DFT results

Within r²SCAN, Sr3Rh2 (Cmmm) is found to have a formation enthalpy of -0.19 eV per atom.
Ca3Fe2Si4O14 (C2/c, monoclinic) was studied in r2SCAN+U, where its formation enthalpy equals -2.94 eV per atom.